| Compound | Space group | System | Theory | Heat of solution of S on C's site [eV] | Heat of solution of S on C's site at saturation [eV] | Change of volume by one atom of S on C's site [Å³] |
|---|---|---|---|---|---|---|
| scandium monocarbide (ScC) | Pnma | isolated S solute atom | r²SCAN | -1.23 | 2.88 | 8.6 |
| V4AlC3 MAX phase | P63/mmc | dilute S solute | r²SCAN | 1.08 | 3.31 | 10.5 |
| titanium aluminum carbide 312 MAX phase | - | isolated S solute atom | r²SCAN | -1.97 | 1.36 | 8.6 |
| ordered Ta2.5Nb0.5C2 | C2/m | isolated S solute atom | r²SCAN | 0.84 | 2.67 | 9.6 |